Computed values

r2SCAN+rVV10 shifted to the HSE06 gap predicts that Tl4Y3NpS8 in R-3m has an ordinary index n_o at 589 nm (E ⊥ c) of 2.86 and a refractive index along the c axis at 589 nm of 2.74. r2SCAN shifted to the HSE06 gap predicts that AgCdRhF6 in P42nm has an ordinary index n_o at 589 nm (E ⊥ c) of 1.79 and a refractive index along the c axis at 589 nm of 1.80.